Computed values

compound & space group & method & remark & result \\
\hline
PbRe2O8 & P31m & DFT (r2SCAN) & signs depend on the cell's orientation & piezoelectric matrix element e11 (stress-charge form) 0.29 C m⁻²; piezoelectric matrix element e15 (stress-charge form) -0.24 C m⁻²; piezoelectric matrix element e31 (stress-charge form) -0.43 C m⁻²; piezoelectric matrix element e33 (stress-charge form) -0.99 C m⁻² \\
Sr3Ta6Si4O26 & P-62m & DFT (r2SCAN) & signs depend on the cell's orientation & piezoelectric matrix element e11 (stress-charge form) -1.02 C m⁻² \\
TaSeO5 & P1 & DFT (r2SCAN) & signs depend on the cell's orientation & piezoelectric matrix element e11 (stress-charge form) -0.44 C m⁻²; piezoelectric matrix element e12 (stress-charge form) 0.04 C m⁻²; piezoelectric matrix element e13 (stress-charge form) -0.35 C m⁻²; piezoelectric matrix element e14 (stress-charge form) -0.04 C m⁻²; piezoelectric matrix element e15 (stress-charge form) 0.37 C m⁻²; piezoelectric matrix element e16 (stress-charge form) -0.05 C m⁻² \\
Ba3SrN2F2 & Cm & DFT (r2SCAN) & signs depend on the cell's orientation & piezoelectric matrix element e31 (stress-charge form) -0.50 C m⁻²; piezoelectric matrix element e32 (stress-charge form) -0.68 C m⁻²; piezoelectric matrix element e33 (stress-charge form) 1.49 C m⁻²; piezoelectric matrix element e35 (stress-charge form) 1.33 C m⁻² \\
AsS5F & P1 & r2SCAN+rVV10 and r2SCAN & signs depend on the cell's orientation & piezoelectric matrix element e11 (stress-charge form) 0.32 C m⁻²; piezoelectric matrix element e12 (stress-charge form) -0.02 C m⁻²; piezoelectric matrix element e13 (stress-charge form) -0.03 C m⁻²; piezoelectric matrix element e14 (stress-charge form) 0.02 C m⁻²; piezoelectric matrix element e15 (stress-charge form) -0.04 C m⁻²; piezoelectric matrix element e16 (stress-charge form) -0.02 C m⁻² \\
RbSc(SeO3)2 & P63mc & DFT (r2SCAN) & signs depend on the cell's orientation & piezoelectric matrix element e15 (stress-charge form) 0.33 C m⁻²; piezoelectric matrix element e31 (stress-charge form) 0.06 C m⁻²; piezoelectric matrix element e33 (stress-charge form) 0.40 C m⁻² \\
KPrSiS4 & No. 4 & r2SCAN+rVV10 and r2SCAN & signs depend on the cell's orientation & piezoelectric matrix element e14 (stress-charge form) -0.01 C m⁻²; piezoelectric matrix element e16 (stress-charge form) -0.05 C m⁻²; piezoelectric matrix element e21 (stress-charge form) 0.17 C m⁻²; piezoelectric matrix element e22 (stress-charge form) 0.77 C m⁻²; piezoelectric matrix element e23 (stress-charge form) -0.04 C m⁻²; piezoelectric matrix element e25 (stress-charge form) -0.02 C m⁻² \\
Bi2CuMnO6 & No. 5 & r2SCAN+U and HSE06 & signs depend on the cell's orientation & piezoelectric matrix element e14 (stress-charge form) 0.89 C m⁻²; piezoelectric matrix element e16 (stress-charge form) 0.79 C m⁻²; piezoelectric matrix element e21 (stress-charge form) -1.39 C m⁻²; piezoelectric matrix element e22 (stress-charge form) -4.73 C m⁻²; piezoelectric matrix element e23 (stress-charge form) -1.76 C m⁻²; piezoelectric matrix element e25 (stress-charge form) 1.07 C m⁻² \\